First-principles data

C20H22AuF6N2O6Sb (P-1), 197Au Mössbauer spectrum | r2SCAN+rVV10 | Au quadrupole splitting -6.65 mm/s | EFG Vzz (Au) -62.2 ×10²¹ V/m² | quadrupole asymmetry parameter for gold 0.20